Computed values

AuGaH4 in Cmmm | r2SCAN+rVV10 | calculated bandgap: 0.00 eV